Crystal	Symmetry	Theory	Plasma energy ħω_p [eV]	RMS Fermi velocity [×10⁵ m/s]	Resistivity–mean free path product (ρλ) [×10⁻¹⁶ Ω m²]	Minimum plasma frequency [eV]	Largest intraband plasma frequency [eV]	ρλ product along the best axis [×10⁻¹⁶ Ω m²]
La3AgAl3Si2	P-62m	r2SCAN meta-GGA	2.69	3.71	26.8	2.03	2.97	23.1
Hf4C2Sb	Cmcm	r2SCAN meta-GGA	2.97	4.64	27.1	2.27	3.70	17.5
Ca2PdGa12	P4/mmm	r2SCAN meta-GGA	5.11	8.86	18.0	2.24	6.05	13.0
Sc5GaGe2	I4/mcm	r2SCAN meta-GGA	1.71	2.27	42.7	1.65	1.75	42.1
HfNi2Ga5	I4/mmm	r2SCAN meta-GGA	4.55	6.16	15.3	3.50	4.99	12.9
Y2ZnIn3	Pmm2	r2SCAN meta-GGA	4.13	5.86	17.7	3.70	4.75	13.9
MnNiAs	Pnma	r2SCAN meta-GGA	2.97	4.42	27.0	2.26	3.65	18.9
CeNpAsO	P21	r2SCAN+rVV10	1.16	1.37	57.3	0.91	1.36	41.0